First-principles data

PbCdTeO6 in C2, no. 5; hybrid DFT (HSE06); calculated minimum direct band gap 1.24 eV